DFT results

- hexagonal zinc sulphide in P6₃mc, ε_[11̄00] = +0.5%, uniaxial: PET-OMAD-S (machine-learned potential) strain-induced change in total energy 0.141 meV atom⁻¹, uniaxial stress σ (positive in tension) 0.475 GPa
- V2Mn in I4/mmm, -0.5% biaxial strain in the (110) plane: HISS computed band gap 0.0 eV
- trigonal CsH₆IrPb in P3m1, in the unit cell of RbPbIrH₆: LDA lowest zone-center optical phonon frequency (negative if imaginary) 25.16 1/cm, average high-frequency dielectric constant 6.182, direction-averaged n(0) 2.486, signed birefringence (n_ε − n_ω) -0.470
- trigonal At₃KRb₂ in P3̄m1: TM computed band gap 3.1 eV
- rhombohedral Br₆Pb₂Sn in R3̄m: HSE06 computed band gap 2.8 eV
- ZnScAsSe in R3m: RPA@r2SCAN formation energy from the elements -0.9 eV/atom
- hexagonal CoRu₂ in P6̄2m: LDA computed band gap 0.0 eV
- monoclinic InNb in P2₁/m: MACE-MPA-0 (machine-learned potential) volume 20 Å^3/atom
- orthorhombic BaBrSe in Immm: r2SCAN volume 37 Å^3/atom
- rhombohedral CrF₆Zn in R3̄, uniaxial [0001] strain of +2.4%, laterally clamped: PBEsol+DMFT largest paramagnetic-state d-shell local moment at long times 1.970 Bohr magnetons, maximum short-time (τ = 0) d-shell moment 2.209 Bohr magnetons
- monoclinic Ag₄InSb₄Sn₃ in Pm: PET-OMAD-S (machine-learned potential) G_Hill 10.37 GPa, polycrystalline Young's modulus (Hill) 29.64 GPa, highest phonon frequency at q = 0 for the cell used in the calculation 158.9 1/cm, alloy formation enthalpy from the Ima2 parent compounds AgInSb and AgSnSb 0.327 meV atom⁻¹, ν_H 0.429, aggregate compressional wave velocity V_P 3.154 km s⁻¹
- B3As2Sb in P-4m2, on the lattice of B3P2Sb: PET-MAD-S 1.6 (machine-learned potential) (remark: without LO-TO splitting) maximum zone-center phonon frequency (no LO-TO splitting) 820 1/cm